Simulation summary

compound & symmetry & functional & calculated E$_{gap}$ [eV] \\
\hline
LuZrRu2 & Fm-3m & rSCAN & 0.00 \\
TaCu$_2$Ga$_3$ & #123 & r2SCAN meta-GGA & 0.00 \\